tetragonal Rb2PbCoO4 (space group I-4) by r2SCAN+U shifted to the HSE06 gap => refractive index at 589 nm (E ⊥ c) 2.57, refractive index at 589 nm for light polarized along c 2.15
hexagonal Na2TaNbSe4 (space group P-6m2) by DFT-r2SCAN => m_e* 0.59 mₑ
tetragonal Ca4SiP4 (space group P4_2/nmc) by DFT-r2SCAN => conduction-band effective mass parallel to the ab plane 0.50 mₑ, electron m* (∥ c) 1.7 mₑ
HfPdAl (space group Pnma) by DFT-r2SCAN => Re ε_r at 633 nm wavelength -3.8, ε″(633 nm) 17
monoclinic C13H11N3O3 (space group Pc) by r2SCAN+rVV10 => nearest-neighbour bond length d(H–O) 0.99 Å, nearest-neighbour bond length d(H–N) 1.03 Å, nearest-neighbour bond length d(C–H) 1.08 Å, nearest-neighbour bond length d(O–N) 1.24 Å, nearest-neighbour bond length d(C–N) 1.29 Å, nearest-neighbour bond length d(C–O) 1.34 Å
cubic Mg2Ni6B (space group Fm-3m) by DFT-r2SCAN => heat of formation -0.2 eV atom⁻¹
rhombohedral Cs2NaGa3F12 (space group R-3m) by DFT-r2SCAN => heat of formation -3.0 eV atom⁻¹
orthorhombic Hf4CuN2 (space group Cmcm) by DFT-r2SCAN => DOS(E_F) (with SOC) 0.36 per eV per atom, cohesive energy with SOC 6.60 eV atom⁻¹
orthorhombic Sr3Ag3Au2 (space group Cmcm) by DFT-r2SCAN => CIE L* 80, redness (a*) 2, yellowness (b*) 0.00, C* (CIELAB color) 2
triclinic Li2PaWO6 (space group P-1) by DFT-r2SCAN => shear modulus μ 63.9 GPa, Young modulus 165 GPa, Poisson's ratio 0.29, density ρ 7.43 g/cm^3, B 131 GPa, Ranganathan–Ostoja-Starzewski anisotropy index 0.64
rhombohedral YTi2Co9 (space group R-3m) by r2SCAN with spin–orbit coupling => anisotropy constant K 2.03 MJ/m³, magnetic anisotropy energy (MAE) 0.18 meV per magnetic atom, μ₀H_a 6.0 T, magnetic hardness parameter √(K/(μ₀M_s²)) 1.89, theoretical maximum energy product 143 kJ/m³, total spin magnetisation (μ₀M_spin) 0.85 T
monoclinic Au3In2Sb2 (space group C2/m) by DFT-r2SCAN => heat of formation -0.2 eV atom⁻¹